DFT results

| Crystal | System | Theory | Remark | Coverage-induced shift of the transition-state energy from its clean-surface value, both relative to the gas phase [eV] |
|---|---|---|---|---|
| SiH3Cl* → SiH2Cl* + H* over Si-terminated tetragonal MoSi2(112) in the presence of 4.0 N(CH3)2 per nm² | A = 1.24 nm² | RPBE//rev-vdW-DF2 | it binds differently on the clean surface | 1.09 |
| the reaction H2O2* → 2 OH* on Ir(111) precovered with 1.9 (Cp) per nm² | 1.61 nm² cell | rev-vdW-DF2 | this method missed its lab check on clean surfaces' barriers; the layer has a lower arrangement that the search missed; the clean surface's cell may differ in width | -0.07 |
| elementary step SiH2Cl2* → SiH2Cl* + Cl* on NbSi2(10-12) (Si termination) with N(CH3)2 pre-adsorbed at 3.9 per nm² | A = 1.53 nm² | optB88-vdW//rev-vdW-DF2 | the same calculation in rev-vdW-DF2 missed its lab check on clean surfaces' barriers; the barrier may be far too high, as the path may not begin at the reactant's lowest pose; the layer rearranges into a higher form than its reference, and a lower one may exist; getting through the layer probably has a higher barrier; the saddle is mainly another motion than the bond's breaking; it binds differently on the clean surface; further bonds break past the saddle | 0.73 |
| reaction Ni(dmap)* → Ni* + dmap* on Ni/Si-terminated NiSi(111) precovered with 10.4 O per nm² | 1.16 nm² cell, dmap: 1-dimethylamino-2-propoxide | rev-vdW-DF2 | this method missed its lab check on clean surfaces' barriers; the layer has a lower arrangement that the search missed; the surface itself rearranges; the layer rearranges into a lower form than its reference; the search may have missed a lower arrangement of the layer; may include a further rebuilding of the surface; the clean surface was searched harder than the layer; only an estimate, as no saddle converged | -0.45 |